Computed values

crystal & space group & case & functional & remark & result \\
\hline
WAlS4 & Cmmm & - & optB88-vdW & - & formation energy from the elements -0.8 eV atom⁻¹ \\
double perovskite Ba2ZnMoO6 & - & - & LDA & - & atomic volume 13 Å³/atom \\
In4P2AsSb & P3m1, trigonal & biaxially strained by -1% in the (0001) plane & WC & - & calculated energy band gap 0.0 eV \\
intermetallic HfMnPdRh & F-43m, cubic & - & r²SCAN & without LO-TO splitting & top zone-centre optical mode 195 cm⁻¹ \\
Pb2Sn2ZnTe5 & P3m1 & - & r²SCAN & - & atomic volume 33 Å³/atom \\
BaSr3Mg2P4 (barium strontium magnesium phosphide) & Cm, monoclinic & - & PET-OMAD-S (machine-learned potential) & - & bulk modulus 42 GPa \\
SrAgP & P-6m2 & - & SevenNet-0 (machine-learned potential) & - & formation energy from the elements -0.8 eV atom⁻¹ \\
AlBN2 & P-4m2, tetragonal & biaxially strained by +1.5% in the (110) plane & DD-r2SCANH & - & calculated energy band gap 5.2 eV \\
RbKNa2MgZn3P4 & Cm, monoclinic & - & TASK & - & calculated energy band gap 2.0 eV \\
Ni2PdIn & P4/mmm & on the lattice of Ni2AuIn & GGA-PBEsol & - & minimum optical phonon frequency ω_min at the Γ point (imaginary modes negative) 91.21 cm⁻¹ \\
intermetallic TiMo2Ru & Immm, orthorhombic & - & SOGGA & - & atomic volume 15 Å³/atom \\
SrLaPSe & R3m & - & LDA & - & CBM effective mass 0.37 m_e \\